Simulation summary

r2SCAN gives an O atom (bonded to 2 In and 1 Zn; 3.52 Å from the defect) at an O vacancy holding two H (charge +2; as one H on metal and a hydroxyl; the missing O was bonded to 2 Ga and 1 Zn; nearest metals Ga at 1.9 Å, Ga at 1.9 Å, Zn at 2.6 Å, In at 3.6 Å and Ga at 3.8 Å) in low-density a-InGaZnO$_{4}$ (ρ = 5.24 g/cm³) (remark: such values missed their lab check; a learned potential made the glass) a C_Q(¹⁷O) of 4.03 MHz and an EFG asymmetry parameter η of 0.69.